Task: estimate the HSE06 hybrid DFT result for the (100) surface of AgAlTe2 (Pmn21) (8.8 Å film).
Answer: E_vac − E_VBM 5.84 eV

Q: What does DFT (PBEsol) give for the KTlO (010) surface (C2/m) (7.2 Å thick film)?
A: The E_vac − E_VBM is 3.69 eV.

Task: estimate the r2SCAN meta-GGA result for the Tl2TeCl2Br4 (110) surface (C2/m) (11.9 Å thick film).
Answer: E_vac − E_VBM 6.71 eV

Q: What does HISS give for the (11-20) surface of Hg2Zn3Se2Te3 (R3m) (4.3 Å film)?
A: The E_vac − E_VBM is 6.16 eV.

Task: estimate the r2SCAN meta-GGA result for the Ge2Si (100) surface (C2) (8.3 Å film with H-terminated surfaces) (remark: doubtful: the cell isn't fully relaxed).
Answer: E_vac − E_VBM 5.29 eV

Task: estimate the HISS+SOC result for the Sr2Pb (001) surface (Pnma) (15.1 Å thick film).
Answer: E_vac − E_VBM 2.61 eV

Task: estimate the HISS result for the (001) surface of CrAsTe (P213) (12.5 Å film).
Answer: E_vac − E_VBM 5.51 eV

Task: estimate the mTASK result for a 2D form of HfSSe (C2/m) (2-layer-thick film).
Answer: E_vac − E_VBM 6.24 eV

Task: estimate the DFT (PBEsol) result for the Ca2MgSe3 (100) surface (Immm) (8.1 Å thick film).
Answer: E_vac − E_VBM 4.64 eV

Task: estimate the DFT (PBEsol) result for the Al2B2P3As (11-20) surface (P3m1) (5.3 Å thick film).
Answer: E_vac − E_VBM 5.02 eV

Task: estimate the DFT (PBEsol) result for the SrCu2Sn (11-20) surface (R-3m) (4.4 Å thick film).
Answer: E_vac − E_VBM 3.30 eV

Task: estimate the MVS result for the B2CS (110) surface (I-42d) (8.8 Å thick film).
Answer: E_vac − E_VBM 5.34 eV

Q: What does DFT-LDA give for the (010) surface of YTaIr2Sb2 (Pmn21) (9.0 Å film)?
A: The E_vac − E_VBM is 3.29 eV.

Task: estimate the HSE06 hybrid DFT result for a sheet of Ge8S3Se3Te2 (Cm) (2 layers) (remark: doubtful).
Answer: E_vac − E_VBM 4.68 eV

Task: estimate the rev-vdW-DF2 result for the CdZn2Se2Te (11-20) surface (P3m1) (8.4 Å thick film).
Answer: E_vac − E_VBM 5.56 eV

Q: What does HSEsol give for a sheet of Sn2SSe3 (R-3m) (2 layers) (remark: doubtful: this k-mesh is coarse for a metal)?
A: The E_vac − E_VBM is 6.69 eV.